DFT results

Within r2SCAN+SOC, a CuKTe(11-20) slab (space group P6$_3$/mmc) (6.6 Å thick film) is found to have a surface energy γ of 0.4 J/m².

Within DFT-PBEsol, the (100) surface of YNbSi (space group P4/nmm) (11.9 Å film) is found to have a surface energy γ of 2.0 J/m².